DFT results

When the (100) surface of Ca2MgRh4Ge3 [P-4m2] (ending in CaRh2Ge2 over CaMgRh2Ge) is calculated with r²SCAN, the vacuum work function is 3.91 eV.

When zinc on the thulium site in CsTmZnTe3 [Cmcm] is calculated with r2SCAN+rVV10 with HSE06 band edges (remark: further charges may be stable), the number of unpaired electrons outside 4f shells in charge state 0 is 1 and the number of unpaired electrons outside 4f shells in charge state -1 is 0.00.

We ran r2SCAN+rVV10 with HSE06 band edges on C21H14BrClN2 [P-1] and found that its p-type pinning level above the valence band edge is 1.04 eV and its n-type Fermi-level limit below the conduction band edge is 2.04 eV.

We ran r2SCAN with HSE06 band edges on lithium at the magnesium position in Mg2InSbN4 [Pmn21] (in equilibrium with the phases into which the crystal would decompose) (remark: further charges may be stable) and found that its formation energy at the VBM for charge state +1 is 2.36 eV, its formation energy at the VBM for charge state 0 is 2.39 eV and its formation energy at the VBM for charge state -1 is 3.26 eV.

When a (51-2)-oriented surface of Sr6Mg7H26 [C2/m] (a half-occupied layer of H termination above H, H, a half-occupied layer of H and 2 H, from the bulk band edges) is calculated with r²SCAN, the ionization potential (IP) is 5.32 eV.

When the zinc vacancy in ilmenite-type ZnSnO3 is calculated with HSE, the (+4/+3) defect level above the top of the valence band is 0.32 eV, the (+4/+3) defect level below the bottom of the conduction band is 3.03 eV, the (+3/+2) defect level above the top of the valence band is 0.70 eV, the (+3/+2) defect level below the bottom of the conduction band is 2.66 eV, the (0/-2) defect level above the top of the valence band is 1.25 eV and the (0/-2) defect level below the bottom of the conduction band is 2.10 eV.

When a random alloy of Nb0.75Mo0.25 [Im-3m] is calculated with r²SCAN, the mixing energy per atom (ΔE_mix) is -50.5 meV atom⁻¹, the regular-solution interaction parameter is -0.269 eV per shared site, the density ρ is 8.98 g/cc and the excess volume relative to Vegard's law is -0.4 %.

We ran r²SCAN on the (110) surface of Ti4MoC4 [I4/m] (ending in TiC over C) and found that its vacuum work function is 3.93 eV.

When Re on Mo's site in MoSeS [P-6m2] (site 1d at 1/3 2/3 0.5) is calculated with r2SCAN+rVV10 with HSE06 band edges (remark: further charges may be stable), the (+1/0) defect level above the top of the valence band is 0.93 eV and the donor ionization energy (+1/0) is 0.06 eV.

We ran r2SCAN with HSE06 band edges on indium at the cadmium position in Cu2CdSiSe3S [Cm] (in the growth that favours it most) and found that its defect formation enthalpy with the Fermi energy at midgap is 0.53 eV.

We ran r²SCAN on a (211)-oriented surface of Sr3Ir4In4 [I-43m] (Sr (out of SrIrIn) termination above In) and found that its vacuum work function is 2.88 eV.

We ran r2SCAN with HSE06 band edges on phosphorus at the silicon position in orthorhombic Ba2SiO4 (remark: further charges may be stable) and found that its (+1/-1) defect level above the top of the valence band is 5.33 eV and its (+1/-1) defect level below the bottom of the conduction band is 1.09 eV.